DFT results

According to r2SCAN+rVV10, NbReMo2Se8 (Pmm2) (+1.5% biaxial strain in the (010) plane) has an a-axis lattice constant of 3.420 angstrom, a b-axis length of 12.65 angstrom, a c lattice constant of 5.876 angstrom, a density ρ of 7.202 g/cc, an average nearest-neighbor distance of 2.537 angstrom and a minimum distance from Nb to its nearest neighbors of 2.578 angstrom.
At the r²SCAN level, double perovskite TaLa2NaO6 (-2.4% biaxial strain in the (010) plane, other dimensions held) shows a static dielectric constant ε_0 of 22.2.
According to HLE16, Mg4CdZnO6 (P-3m1) has a direction-averaged optical dielectric constant of 3.309, a direction-averaged n(0) of 1.819 and a signed birefringence (n_ε − n_ω) of 0.011.
According to PBEsol, InWO4 (No. 14) (-3.6% uniaxial strain along [100], other dimensions held) has an electronic density of states near the Fermi level (within about 0.4 eV) of 0.391 states/eV per atom, a strain energy per atom of 11.87 meV atom⁻¹ and a tension-positive uniaxial stress of -9.043 GPa.
According to PBEsol, L21 AlFe2V has an average volume per atom of 11.2 Å³/atom.
At the LDA level, MgGeP2O8 (No. 12) (+2% uniaxial strain along [001]) shows a strain energy per atom of 1.488 meV atom⁻¹ and a tension-positive uniaxial stress of 2.292 GPa.
According to PBEsol, GaIn2N2As (No. 156) (remark: without LO-TO splitting) has a highest optical phonon frequency at Γ of 528 cm^-1.
At the HSE12s level, Hf2Hg3Cs2S8 (No. 2) shows a calculated E_gap of 3.11 eV.
At the SevenNet-0 (machine-learned potential) level, Al2GaIn2N5 (No. 160) shows a lowest zone-center optical phonon frequency (negative if imaginary) of 65.40 cm^-1.
According to MS-PBEl, SnAg2Ba (No. 166) has an electronic density of states near the Fermi level (within about 0.2 eV) of 0.316 states/eV per atom and a Fermi-surface average of v_F of 7.202 10⁵ m/s.
At the AM05 level, In2ScN3 (No. 44) shows an average electron effective mass of 0.25 m_e.
At the r²SCAN level, Ruddlesden-Popper SnBa2O4 (No. 139) (+0.8% biaxial strain in the (001) plane) shows a lowest zone-center optical phonon frequency (negative if imaginary) of 88.39 cm^-1, a direction-averaged optical dielectric constant of 3.993, a direction-averaged n(0) of 1.998 and a signed birefringence (n_ε − n_ω) of 0.028.